Computed values

Task: estimate the r²SCAN result for aeschynite-type CaTa2O6.
Answer: hole mass along the b-axis 3.5 m0, mh* (∥ a) 10 m0 and effective hole mass along the crystallographic c axis 12 m0

Q: What does r2SCAN+rVV10 give for CsPuBr5 (space group P-1, #2)?
A: The hole effective mass at 3° from the b axis is 0.90 m0, the effective hole mass along a direction tilted 10° from the normal to the b–c plane is 6.2 m0 and the hole eff. mass (2° from ab-plane normal) is 14 m0.

Task: estimate the r²SCAN result for KLi2Sb3S6 (space group C2/m, #12).
Answer: hole mass along the b-axis 0.38 m0, hole eff. mass (3° from ab-plane normal) 2.5 m0 and hole eff. mass (3° from a) 8.1 m0

Q: What does r²SCAN give for CaSiO3 (space group C2/c, #15)?
A: The m*h (∥ [10−1]) is 1.8 m0, the hole mass along the b-axis is 4.5 m0 and the hole eff. mass (26° from ab-plane normal) is 9.3 m0.

Q: What does r2SCAN+rVV10 give for Rb4AuOBr (space group I4mm)?
A: The hole effective mass mh* in the (001) plane is 0.96 m0.

Q: What does r2SCAN+U+rVV10 give for CrH2P3O10·2H2O (space group P2/c, #13)?
A: The effective hole mass along the crystallographic c axis is 3.0 m0 and the hole mass along the b-axis is 6.0 m0.

Task: estimate the r2SCAN+U result for NaCrAs2O7 (space group C2, #5).
Answer: hole mass along the b-axis 8.6 m0, hole eff. mass (9° from a) 8.8 m0 and hole eff. mass (9° from ab-plane normal) 24 m0

Task: estimate the r²SCAN result for Na2MgNpS4 (space group P2/m, #10).
Answer: hole eff. mass (5° from a) 2.1 m0, hole mass along the b-axis 2.1 m0 and hole eff. mass (5° from ab-plane normal) 15 m0

Q: What does r2SCAN+U give for MgUF5 (space group C2/c, #15)?
A: The hole band mass in a direction inclined at 3° to [001] is 19 m0.

Task: estimate the r²SCAN result for Na6Ge2S7 (space group C2/c, #15).
Answer: mh* at 17° from [10−1] 3.2 m0, mh* at 11° from [101] 8.7 m0 and hole mass along the b-axis 15 m0

Q: What does r²SCAN give for ordered Ba0.8Sr0.2HfO3 (space group R-3m, #166)?
A: The hole effective mass mh* in the (001) plane is 2.2 m0 and the effective hole mass along the crystallographic c axis is 2.2 m0.

Task: estimate the r2SCAN+rVV10 result for FrHo5S8 (space group C2/m).
Answer: hole effective mass perpendicular to the bc plane 0.97 m0, hole mass along the b-axis 1.0 m0 and effective hole mass along the crystallographic c axis 3.7 m0

Q: What does r2SCAN+rVV10 give for C14H19N3O3 (space group P-1, #2)?
A: The m*h (∥ [1−10]) is 4.1 m0.

Task: estimate the r2SCAN+U+rVV10 result for Tl2InVBr6 (space group P-1, #2).
Answer: mh* at 13° from [11−1] 1.0 m0, mh* at 14° from [1−10] 1.3 m0 and hole band mass in a direction inclined at 10° to [001] 2.1 m0

Q: What does r²SCAN give for Na3Tl2AcO6 (space group C2/m, #12)?
A: The effective hole mass along the crystallographic c axis is 1.1 m0 and the hole mass along the b-axis is 1.2 m0.

Task: estimate the r²SCAN result for CsLa(SO4)2 (space group P2_1/c, #14).
Answer: hole mass along the b-axis 3.0 m0 and effective hole mass along the crystallographic c axis 5.2 m0

Q: What does r2SCAN+rVV10 give for RbCeS2Cl (space group P2_1/m, #11)?
A: The mh* (∥ a) is 1.4 m0 and the hole mass along the b-axis is 3.6 m0.

Q: What does r2SCAN+U give for BaCoIrO6 (space group P312, #149)?
A: The hole effective mass mh* in the (001) plane is 15 m0 and the effective hole mass along the crystallographic c axis is 8.2 m0.

Q: What does r2SCAN+rVV10 give for BaPuO2(TeO3)2 (space group C2/m, #12)?
A: The hole mass along the b-axis is 8.2 m0, the effective hole mass along a direction tilted 9° from the normal to the b–c plane is 27 m0 and the hole band mass in a direction inclined at 9° to [001] is 30 m0.

Q: What does r2SCAN+rVV10 give for Rb6BiSb (space group P-6m2)?
A: The hole effective mass mh* in the (001) plane is 2.3 m0 and the effective hole mass along the crystallographic c axis is 5.3 m0.

Task: estimate the r2SCAN+U result for Mo2(PO4)(P2O7) (space group C2, #5).
Answer: hole mass along the b-axis 16 m0

Task: estimate the r2SCAN+rVV10 result for C26H8F2N4S4 (space group P-1).
Answer: hole band mass in a direction inclined at 8° to [001] 3.0 m0, hole effective mass at 23° from the b axis 21 m0 and effective hole mass along a direction tilted 16° from the normal to the b–c plane 42 m0

Task: estimate the r2SCAN+rVV10 result for ordered RbYTe0.5S1.5 (space group P3m1, #156).
Answer: hole effective mass mh* in the (001) plane 0.48 m0

Q: What does r²SCAN give for CrSn3(PO4)6 (space group R3, #146)?
A: The hole effective mass mh* in the (001) plane is 16 m0 and the effective hole mass along the crystallographic c axis is 4.2 m0.